Simulation summary

We ran HSE06 with spin-orbit coupling where it matters, over all directions on trigonal Sc$_2$In$_4$O$_9$ (space group P$\bar{3}$c1, no. 165) and found that its m$_e$* is 0.33 m_0.
We ran r²SCAN+rVV10 on monoclinic SnSi$_2$O$_6$ (space group C2/c, no. 15) and found that its m$_e$* is 0.50 m_0.